HSE06+D3(BJ) run on V2MoS8 (Cmm2) finished: calculated E_gap = 0.00 eV
SevenNet-l3i5 (machine-learned potential) run on intermetallic Nb₇Ni (R-3m, rhombohedral) finished: bulk modulus = 176 GPa
r2SCAN run on PtNa₂C₆N₆ (P-31m, trigonal), biaxial ε_∥ = +1.5%, (0001) plane (remark: doubtful) finished: CBM effective mass = 3.59 m_e
r2SCAN run on rock salt silver fluoride (Fm-3m, cubic) finished: density ρ = 7.078 g/cm3, mean nearest-neighbour (NN) spacing = 2.460 angstrom, cell parameter a = 4.919 angstrom, average nearest-neighbor distance at the 6-coordinate Ag site = 2.460 angstrom [observed: density = 7.076 g/cm³ (293 K), a = 4.92 Å (cF8)]
LDA run on YAu5Al2 (I4/mmm) finished: density of states within about 0.2 eV of the Fermi energy = 0.379 states/eV per atom
PBEsol+DMFT run on intermetallic Pt₅Ni₃ (I-4m2, tetragonal) finished: calculated E_gap = 0.00 eV
HSE06 run on lanthanum gallium indium oxide La₂Ga₂In₂O (I4/mmm, tetragonal) finished: heat of formation = -0.88 eV atom⁻¹
PBEsol run on intermetallic V₃Mo₂ (R-3m, rhombohedral) finished: frequency of the lowest Γ-point optical mode (negative values denote imaginary frequencies) = 207.5 cm-1
PET-OMAD-S (machine-learned potential) run on intermetallic Ba₂CaAu (Pmmn, orthorhombic), biaxial ε_∥ = -0.8%, (100) plane finished: volume per atom = 42.0 Å³ per atom
PBEsol run on intermetallic Y₃Pt₂AuIn₃ (P-62m, hexagonal) finished: density ρ = 10.35 g/cm3, mean nearest-neighbour (NN) spacing = 2.874 angstrom, cell parameter a = 7.716 angstrom, cell length c = 3.730 angstrom, average nearest-neighbor distance at the 11-coordinate Y site = 3.152 angstrom
PBEsol run on Zn₂MnCaBaAs₂O₂ (I4mm, tetragonal) finished: volume per atom = 17.3 Å³ per atom
PBEsol+DMFT run on TaNiCo2 (P4/mmm) finished: largest screened d-shell local moment in the paramagnetic phase = 0.246 Bohr magnetons, largest equal-time local magnetic moment of any d shell = 1.425 Bohr magnetons, mass enhancement m*/m = 1.516
OFR2 run on intermetallic UPt₂In (I4/mmm, tetragonal), biaxial ε_∥ = +3%, (001) plane finished: magnetic moment per atom = 0.00 Bohr magnetons per atom
HSE06 run on magnesium manganese selenide MgMnSe₂ (P-4m2, tetragonal), biaxial ε_∥ = -1%, (001) plane finished: calculated E_gap = 2.53 eV
PBEsol run on pyrite-type SiN₂, uniaxially strained by -1.2% along [001] finished: volume per atom = 7.2 Å³ per atom
r2SCAN run on intermetallic V₄Mn₅ (I4/mmm, tetragonal), strained +3% in shear between [001] and [100] finished: mean nearest-neighbour (NN) spacing = 2.429 angstrom, minimum first-shell distance around V = 2.423 angstrom, first-shell V bond distance (max.) = 2.530 angstrom